First-principles data

| Crystal | Space group | Case | Theory | Remark | Result |
|---|---|---|---|---|---|
| Li5PS4Cl2 | Amm2, No. 38 | - | GGA-PBE | - | direction-averaged hole mass mh (harmonic mean) 1.497 m_e |
| GeSc2Se2Te2 | I-4m2, No. 119 | +1% (001) biaxial strain | GGA-PBE | - | direction-averaged hole mass mh (harmonic mean) 0.293 m_e |
| orthorhombic K3SbS4 | - | - | GGA-PBE | - | direction-averaged hole mass mh (harmonic mean) 1.625 m_e |
| Pb4SOSeTe | Pm, No. 6 | - | rev-vdW-DF2 | doubtful | direction-averaged hole mass mh (harmonic mean) 0.260 m_e |
| ScGa2AlO6 | R3, No. 146 | - | GGA-PBEsol | - | direction-averaged hole mass mh (harmonic mean) 2.047 m_e |
| ordered ScIn0.5Ga0.5S3 | Cm, No. 8 | +2% (001) biaxial strain | DFT-LDA | - | direction-averaged hole mass mh (harmonic mean) 0.709 m_e |
| LaScO3 | P3m1 | - | r2SCAN meta-GGA | - | direction-averaged hole mass mh (harmonic mean) 1.985 m_e |
| AlGe2TaO6 | Fm-3m, No. 225 | at 5 GPa | GGA-PBE | - | direction-averaged hole mass mh (harmonic mean) 0.412 m_e |
| Pb2ZrSnO6 | Fm-3m, No. 225 | - | r2SCAN meta-GGA | doubtful | direction-averaged hole mass mh (harmonic mean) 0.821 m_e |
| BaSrZr2O6 | P4/mmm | +2.4% uniaxial strain along [001] | r2SCAN meta-GGA | doubtful | direction-averaged hole mass mh (harmonic mean) 1.323 m_e |
| La5YO9 | P3m1, No. 156 | - | AM05 | doubtful | direction-averaged hole mass mh (harmonic mean) 2.916 m_e |
| beta-SrCN2 | - | - | TASK | - | direction-averaged hole mass mh (harmonic mean) 1.135 m_e |
| ordered Sc0.5In0.5N | P3m1, No. 156 | - | r2SCAN meta-GGA | - | direction-averaged hole mass mh (harmonic mean) 0.430 m_e |
| RbLaAu4O8 | I-4, No. 82 | -1.2% (001) biaxial strain | WC | doubtful | direction-averaged hole mass mh (harmonic mean) 3.354 m_e |
| K2AuAs | Cmcm, No. 63 | - | GGA-PBEsol | doubtful | direction-averaged hole mass mh (harmonic mean) 1.397 m_e |
| Ba3In2O6 | I4/mmm | - | GGA-PBE | - | direction-averaged hole mass mh (harmonic mean) 1.039 m_e |
| Y2CaSe4 | Fd-3m, No. 227 | - | GGA-PBE | - | direction-averaged hole mass mh (harmonic mean) 0.684 m_e |
| AuBr | P42/ncm | - | PBE+D3 | - | direction-averaged hole mass mh (harmonic mean) 0.745 m_e |
| ZrSiC2 | P3m1, No. 156 | - | GGA-PBE | doubtful | direction-averaged hole mass mh (harmonic mean) 2.718 m_e |
| Hf2ZrSe6 | - | isolated sheet, both in-plane lattice constants changed by +1.5% | GGA-PBEsol | - | direction-averaged hole mass mh (harmonic mean) 0.170 m_e; total energy per atom referenced to zero strain 4.469 meV/atom; mean normal membrane stress (tension positive) 1.198 N/m |
| ordered W0.5Mo0.5S1.75Se0.25 | Pm, No. 6 | - | GFN1-xTB (tight binding) | doubtful: it relaxed to a cell whose proportions differ from the given one's by over 8% | direction-averaged hole mass mh (harmonic mean) 0.912 m_e |
| B2AlAs3 | Imm2, No. 44 | - | r2SCAN meta-GGA | - | direction-averaged hole mass mh (harmonic mean) 0.243 m_e; Hill shear modulus 84.87 GPa; VRH Young's modulus 202.8 GPa; Hill-averaged Poisson ratio 0.195; Vickers hardness (empirical model) 12.81 GPa |
| B3Al3N4P2 | Cm | - | GGA-PBEsol | - | direction-averaged hole mass mh (harmonic mean) 0.968 m_e |
| ordered Sc0.75In0.25N | Cmmm, No. 65 | -1.2% (001) biaxial strain | GGA-PBEsol | - | direction-averaged hole mass mh (harmonic mean) 0.394 m_e; total energy per atom referenced to zero strain 4.779 meV/atom; average in-plane stress (σxx + σyy)/2 (tensile > 0) -5.630 GPa |